compound	space group	case	theory	remark	result
reaction AlH(N(CH3)2)* → AlH* + N(CH3)2* on Al/Cu-terminated η2-CuAl(001) (axes b < c < a)	-	-	optB88-vdW//rev-vdW-DF2	the same calculation in rev-vdW-DF2 missed its lab check	E<sub>a</sub> from the adsorbed reactant 1.02 eV
the aqueous oxidation of the Si-C bond of Si(OH)2F-CH2SiH3 (a cluster model of SiC or SiCO) by H2SO5	-	3 further explicit waters, etchant at 1 mol/L, its parts already together, multistep oxidation	ωB97M-V/SMD//B3LYP-D4	this method missed its lab check; probably too high, as this functional overestimates saddles with a long O-O bond	Gibbs energy of the second transition state relative to the separated reactants (C-O forms, Si-C breaks, O-O breaks and 2 H transfers, 25 °C) 141.0 kJ/mol
zinc blende AlAs	-	Cr-for-Al substitution, charge -1, 4 unpaired electrons, no free-carrier scattering, 1e20 defects/cm³	HSE06 (partly with r2SCAN force constants) + T-matrix and Boltzmann transport	the same calculation in r2SCAN missed its lab check on dopants that give free carriers; leaves out scattering by the defect's spin or reorientation; from a small supercell, whose images affect the defect strongly; the force constants are rough	lattice thermal conductivity at room temperature with defect scattering from the mass difference only 80.1 W/m·K
rock-salt PbSe	Fm-3m	Na on Pb's site, with the pure elements as reservoirs	rev-vdW-DF2 with HSE06 band edges	not checked against measurements	E<sub>form</sub> (E<sub>F</sub> at midgap) -1.00 eV; defect charge state q (E<sub>F</sub> at midgap) -1 e
aqueous [WO2(C2H2O3)(OH)2]²⁻	-	octahedral, singlet, ligand bound by 1 alcohol O and 1 carboxyl O; ligand, in any protonation state: glycolate	ωB97M-V/SMD//B3LYP-D4 with 12 explicit outer waters	-	intrinsic atomic orbital charge summed over the explicit outer waters -0.46 e
diamond cubic Si	Fd-3m, cubic	substitutional Se complexed with substitutional In, charge 0, spin 1/2, about C3v symmetry, nucleus: Si with 4 Si at 2.36 Å, 4.49 Å from the atom with the most spin, mean of 3 alike	HSE06	probably depends on the cell's size	site spin magnetisation (Voronoi-cell integration) 0.001 electrons; s-projected spin magnetization within the atom's PAW sphere 0.001 electrons
amorphous In-Zn mixed oxide with a molar In-to-Zn ratio of 5:1	-	In atom (neighbours O at 2.10, 2.15, 2.21 and 2.25 Å; H at 1.83 Å; nearest metal In at 3.53 Å; 1.83 Å from the defect) at an O vacancy holding two H (charge 0; as two H on metals; the missing O was bonded to 3 In; nearest metals In at 2.0 Å, In at 2.1 Å, In at 2.2 Å, In at 3.3 Å and Zn at 3.3 Å)	LAK ΔSCF on r2SCAN geometries	not checked against measurements; a learned potential made the glass	In 3d core-level shift (CLS) from the mean In binding energy in the pristine film 0.08 eV
β-Ga<sub>2</sub>O<sub>3</sub>	C2/m, monoclinic	Sn-for-Ga substitution complexed with a Mg-for-Ga substitution, charge 0, on the Ga site with 6 O at 1.94 to 2.07 Å	r²SCAN	such values missed their lab check	O 1s E<sub>B</sub>(defective) − E<sub>B</sub>(pristine) in the initial-state picture for an atom 1.3 Å from the defect centre -0.15 eV; O 1s E<sub>B</sub>(defective) − E<sub>B</sub>(pristine) in the initial-state picture for an atom 1.5 Å from the defect centre 0.02 eV; initial-state O 1s BE shift vs. pristine bulk (one atom at 2.5 Å from the defect center, lower-valued of 2 distinct environments there) -0.64 eV; initial-state ΔE<sub>B</sub>(O 1s) w.r.t. perfect crystal (one atom at r = 2.5 Å from defect center, higher-valued of 2 site types at this r) -0.48 eV; initial-state O 1s BE shift vs. pristine bulk (one atom at 2.6 Å from the defect center, lower-valued of 2 distinct environments there) 0.29 eV; initial-state ΔE<sub>B</sub>(O 1s) w.r.t. perfect crystal (one atom at r = 2.6 Å from defect center, higher-valued of 2 site types at this r) 0.39 eV
gaseous BiF3	-	name: bismuth trifluoride	binary-encounter-Bethe (BEB) theory on G0W0 levels//ωB97X-D3(BJ)	not checked against measurements	total electron ionization cross section at 200 eV 6.54 Å²; total electron ionization cross section at 500 eV 4.21 Å²; total electron ionization cross section at 1000 eV 2.65 Å²
initially bare ZrN(100), after replacing 1.2 N per nm² by 3 F each	-	0.84 nm² cell	r2SCAN+rVV10	from a provisional projection	mean ICOHP per F–Zr bond, added F with 2 Zr neighbours -3.34 eV; avg. F-Zr bond order from ICOBI, added F on 2 Zr 0.38
amorphous In-Zn mixed oxide with a molar In-to-Zn ratio of 1:2	-	O atom (bonded to 1 In and 2 Zn at 1.88 to 2.10 Å), defect-free, quenched sample 4	r²SCAN	such values missed their lab check; a learned potential made the glass	¹⁷O quadrupole coupling C_Q (eQV_zz/h) 2.93 MHz; quadrupolar asymmetry 0.25
CHCHCHCHC(a) → CCHCHCHC(a) + H(a) on RuAl(110)-Al/Ru	-	-	rev-vdW-DF2	this method missed its lab check	E<sub>a</sub> from the adsorbed reactant 0.01 eV
Sn at the coincidence interface of Mo(110) with Ru(0001)	-	one solute atom per 1.05 nm², matched at 15:16 surface cells, rotated by 24.7°, Ru strained by 3% and 0.9%	r²SCAN	not checked against measurements; an idealized interface, with no sites tried inside the Ru	E<sub>seg</sub> at the most favorable segregation site, relative to a substitutional site in bulk Mo (negative if bound) -0.47 eV
MFM capacitor at V = 0 (film: Pca21 HfO<sub>2</sub> (001), both electrodes: Mo (110))	-	8 cation planes thick, bcc Mo strained to fit the film, abrupt single-domain model, polarization counted from cubic fluorite, with 1/2 N added for each outermost cation at its top interface, polarized toward the top interface	RPBE on r2SCAN+rVV10 geometries	not checked against measurements; includes any change in the interface's reconstruction	uncorrected reaction energy for N uptake by the stoichiometric interface from N<sub>2</sub> at 0 K -1.40 eV per N added
4H-SiC	-	antisite Si on the C sublattice complexed with a Mg-for-Si substitution, 4H polytype, charge -1, C3v symmetry, local vibrational mode: the 3rd highest of 4, 2-fold degenerate, in a phonon gap	r²SCAN	-	squared amplitude of the normalised mass-weighted eigenvector on a Si atom 2.62 Å from the defect Mg, smaller of 2 such values 0.04; fraction of the mode's kinetic energy on a Si atom 2.63 Å from the defect's Mg atom 0.03
(0001) surface of α-Al<sub>2</sub>O<sub>3</sub>, hydroxylated with 15.3 bridging OH per nm²	-	reaction O-H* + TiI4 → O-TiI3* + HI (first ligand exchange), 1.37 nm² cell	transition-state theory on r2SCAN+rVV10	this method missed its lab check on barriers; a higher saddle may lie on the way	log10 of the barrier-crossing rate in s⁻¹ per vacant site from the gas phase at 400 °C and 1 Torr 0.7; log10 of the rate constant (s⁻¹) for reaction from the adsorbed state at 100 °C -6.3; log10 of the rate constant (s⁻¹) for reaction from the adsorbed state at 200 °C -2.2; log10 of the rate constant (s⁻¹) for reaction from the adsorbed state at 300 °C 0.5; log10 of the rate constant (s⁻¹) for reaction from the adsorbed state at 400 °C 2.5
aminated m-HfO<sub>2</sub>(001) with 3.8 bridging NH<sub>2</sub>/nm² and 3.8 bridging OH/nm²	-	surface N atom (bonded to 2 H and Hf, and to Hf of the adsorbate; donating an H bond to O; 0.6 Å above the adsorbate-free surface's top heavy atom) beside reacted Hf(NMe2)4 (turned into C8H25HfN4 (with H from the slab, on N and O)), coverage 0.95 per nm²	PBEsol ΔSCF on r2SCAN+rVV10 geometries	its lab check passed, but had no case like this; the surface is metastable, as it has a lower form; other products may be lower	N 1s core ionization energy (relative to the vacuum level of the surface with no adsorbate, calibrated using one experimental peak) 402.09 eV
OH⁻ attack on an InCl<sub>2</sub>(H<sub>2</sub>O)-NHIn(OH)<sub>2</sub>(H<sub>2</sub>O) cluster representing InN with In–N bond rupture in aqueous medium	-	3 further explicit waters, etchant at 1 mol/L, hydrolysis	PBE0-D3(BJ)/SMD//B3LYP-D4	this method missed its lab check; includes the metal's uptake of water; the metal may hold too few waters; forms with a further bridge, which can be much lower, were left out	Gibbs free energy of the reactant complex relative to the separated reactants at 25 °C -42.0 kJ/mol; ΔG(separated reactants → TS) at 25 °C for In–N rupture 12.8 kJ/mol; G<sub>rel</sub> of the product complex (25 °C, reference: infinitely separated reactants) -50.4 kJ/mol
gaseous SnCl3(NHMe)	-	name: trichloro(methylamido)tin	binary-encounter-Bethe (BEB) theory on G0W0 levels//ωB97X-D3(BJ)	not checked against measurements	total electron ionization cross section at 12 eV 0.227 Å²; total electron ionization cross section at 15 eV 2.43 Å²; total electron ionization cross section at 20 eV 7.01 Å²; total electron ionization cross section at 30 eV 13.2 Å²; total electron ionization cross section at 50 eV 18.1 Å²; total electron ionization cross section at 70 eV 18.9 Å²
Re_4 on clean C54 TiSi<sub>2</sub>(001)	-	lowest form found, unreacted with the surface	r2SCAN+rVV10	this method missed its lab check; rests on an intact structure that is metastable against reacting with the surface; the thin slab distorts; the surface is metastable, as it has a lower form	−E<sub>form</sub> per atom of the adsorbed cluster, relative to isolated adatoms (positive = stable) 0.93 eV; energy cost of splitting off one atom as an isolated adatom 2.27 eV; E<sub>f</sub>/atom, referenced to the bulk metal 1.42 eV; per-atom atomisation energy of the adsorbed cluster into gas-phase atoms, leaving the clean slab 6.54 eV; dissociation energy into adsorbed 2-atom and 2-atom clusters 2.28 eV
amorphous Ga-Zn mixed oxide with a molar Ga-to-Zn ratio of 2:1	-	O atom (of a hydroxyl; neighbours Ga at 1.92 Å (which has 4 O), Zn at 2.05 Å (3 O), Zn at 2.28 Å (5 O); H at 1.008 Å; 1.01 Å from the defect) at interstitial H (charge -1; as a hydroxyl; nearest metals Ga at 2.3 Å, Zn at 2.4 Å, Ga at 2.5 Å, Ga at 2.5 Å and Zn at 2.7 Å)	LAK on r2SCAN geometries	such values missed their lab check; a learned potential made the glass; metals trap two of the electrons; includes a lasting rearrangement of the glass; the sign means little, as η is near 1	¹⁷O quadrupole coupling C_Q (eQV_zz/h) -3.83 MHz; quadrupolar asymmetry 0.91
reaction AlH3(N(CH3)3)* → AlH2(N(CH3)3)* + H* on Al-terminated γ-TiAl(110) precovered with 7.3 Br per nm²	-	1.37 nm² cell	r2SCAN+rVV10//rev-vdW-DF2	the same calculation in rev-vdW-DF2 missed its lab check on clean surfaces' barriers; the surface itself rearranges; the layer rearranges into a lower form than its reference; an adsorbed state may be short-lived; it may split as it lands; the layer has a lower arrangement that the search missed; counts from the reactant's rearranged layer; the top may be too high, as its layer is in a higher form than the reactant's; may include a further rebuilding of the surface; the slab's lower magnetic state isn't used	E<sub>a</sub> from the adsorbed reactant 0.32 eV
gaseous NbO(OH)(OiPr)2	-	name: hydroxodiisopropoxooxoniobium	ωB97X-D3(BJ)	-	zero-point energy 5.831 eV
Rh	Fm-3m, cubic	vacancy-mediated Os diffusion, on Rh's site, paired with a vacancy of Rh	optB86b-vdW on r2SCAN geometries	-	Os magnetic moment at the saddle point 0 Bohr magnetons
OH⁻ attack on a TaO(OH)<sub>2</sub>-OTaO(OH)<sub>2</sub> cluster representing Ta<sub>2</sub>O<sub>5</sub> with Ta–O bond rupture in aqueous medium	-	no further explicit waters, etchant at 1 mol/L, hydrolysis	ωB97M-V/C-PCM//B3LYP-D4	this method missed its lab check; the change with temperature is unreliable; rough, as its top isn't a saddle; the metal has fewer neighbors than in many solids, so may react far more easily than its film; the metal may hold too few waters; with so few waters the barrier may be far off; ωB97M-V's barriers on metals are below measured ones; forms with a further bridge, which can be much lower, were left out	log10 of the Eyring rate constant per bond (s⁻¹) at 80 °C and 1 M etchant -0.9
sodium interstitial in amorphous Ni<sub>50</sub>Ta<sub>50</sub>	-	relaxed from the largest voids, mean over sites	r²SCAN	this method missed its lab check; a learned potential made the glass; single hops understate the barrier to diffusion	migration barrier of the lowest-energy single hop, relative to its starting site 1.77 eV
reaction EtCpH* → (EtCp)* + H* on Si-terminated NiSi2(111) precovered with 13.0 Si per nm²	-	1.15 nm² cell, EtCpH: 1-ethylcyclopentadiene	optB88-vdW//rev-vdW-DF2	the same calculation in rev-vdW-DF2 missed its lab check on clean surfaces' barriers; the barrier may be too high, as the path starts above the reactants' lowest state; the surface itself rearranges	transition-state energy referenced to the vapour-phase reactant -0.40 eV; TS energy shift, covered minus clean surface, gas-referenced 0.03 eV
gas-phase ion-pair formation e⁻ + MoMeCl5 → MoCl5⁻ + CH3⁺ + e⁻	-	-	CCSD(T)//ωB97X-D3(BJ)	not checked against measurements; some of this molecule's thresholds have a large triples correction	thermochemical threshold E<sub>th</sub>(0 K) 6.17 eV
Ti5Si3	P63/mcm	S migration by the interstitial mechanism, in the slowest direction, within the (001) plane	RPBE + harmonic transition-state theory on rescaled r2SCAN geometries and vibrations	not checked against measurements; a lower path may have been missed	log₁₀[D(100 °C)/(m² s⁻¹)] -82.3; log₁₀[D(400 °C)/(m² s⁻¹)] -47.8; log₁₀[D(800 °C)/(m² s⁻¹)] -31.8; Arrhenius activation energy E<sub>a</sub> of diffusion at 400 °C 5.74 eV; log₁₀ of the diffusivity prefactor in m²/s at 400 °C -4.8
a shorted capacitor of polar (Pca21) Hf0.5Zr0.5O2 (001) between N-ended TiN(111) electrodes	-	8 cation planes thick, ordered alloy, rock-salt TiN strained to fit the film, abrupt single-domain model, polarization counted from cubic fluorite, with 1/2 O added for each outermost cation at its top interface, polarized away from the top interface	PBEsol on r2SCAN+rVV10 geometries	not checked against measurements; an electrode reconstructed	E<sub>z</sub> in the film (+z along the out-of-plane polarization) 6.8 MV/cm
a regular Si-O bond near the interface of amorphous SiO2 on β-Ga2O3(-201)	-	1.7 Å into the amorphous SiO2 from interface 1, total charge 0, reaction: Si-O + HF → Si-F + H-O	r²SCAN	one path at one site in one model; the bonds that change differ from those named; an end point may not be fully relaxed; the top is that of the reactants' approach, before the bond breaks; the reactants have a lower arrangement; not checked against measurements	E<sub>a</sub> (forward) 0.82 eV
Ge(110), with one H on each top Ge atom	-	etch step (*Ge)(*GeH)2GeI + HI(g) → (*GeH)2GeI2 + *GeH (HI breaking the Ge-Ge back bond), 1.36 nm² cell	RPBE//r2SCAN+rVV10	not checked against measurements	energy of adsorption before reaction (negative = favourable) 0.05 eV